Simulation summary

We ran PET-MAD-S 1.6 (machine-learned potential) on Li5Zn in P-62m and found that its Debye characteristic temperature from elastic data is 326.0 K.
When In₃PAs₂ in C222₁, no. 20 is calculated with DFT (PBEsol), the Debye characteristic temperature from elastic data is 253.4 K.
When CuAu-ordered GaAs₀.₅P₀.₅ is calculated with PBEsol+D3, the Debye characteristic temperature from elastic data is 370.2 K.
When ordered CdSe₀.₂₅S₀.₇₅ in P4̄3m, no. 215 is calculated with Stillinger-Weber (force field), the Debye characteristic temperature from elastic data is 309.0 K.